DFT results

InGaZnO4 (space group R3m) doped with 1.4×10²¹ cm⁻³ Tl on 11.1% of the In sites, crystal with Ga and Zn in separate layers, periodic array of neutral dopants, at the undoped r2SCAN lattice, site symmetry m by DFT (r2SCAN) (remark: not checked against measurements; the cell's shape limits the site symmetry) → average Tl nearest-neighbor distance 2.266 Å, shortest bond length around Tl 2.258 Å, maximum nearest-neighbour distance of Tl 2.274 Å, Tl off-centering distance 0.02 Å, mean radius R1 of the replaced atom's first coordination shell in the dopant-free host 2.188 Å
F-43m phase of InAs with Tl-for-In substitution at 6.25% of the In positions (doping level 1.1×10²¹ cm⁻³), periodic array of neutral dopants, at the undoped r2SCAN+rVV10 lattice, site symmetry -43m by DFT (r2SCAN) (remark: not checked against measurements) → average Tl nearest-neighbor distance 2.681 Å, Tl off-centering distance 0.00 Å, mean radius R1 of the replaced atom's first coordination shell in the dopant-free host 2.634 Å